r2SCAN+rVV10 gives SnSi5C6 (P3m1) a theoretical band gap of 0.99 eV. PBE gives ScGa3Al2As6 (P3m1) a CBM effective mass of 0.08 mₑ.